formula & space group & functional & result \\
\hline
intermetallic Ti4CoRh3 & P4/mmm & DFT (r2SCAN) & total magnetic moment per atom 0.09 Bohr magnetons per atom \\
Ca2LuReO6 (calcium lutetium rhenium oxide) & P2_1/c & DFT (r2SCAN) & 5d-projected electron count per Lu site in the occupied bands 1.3; centre of gravity of the occupied Lu 5d states with respect to the top of the valence band -5.00 eV; 4f-projected electron count per Lu site in the occupied bands 14; centre of gravity of the occupied Lu 4f states with respect to the top of the valence band -3.67 eV; 5d-projected electron count per Re site in the occupied bands 4.3; centre of gravity of the occupied Re 5d states with respect to the top of the valence band -4.90 eV \\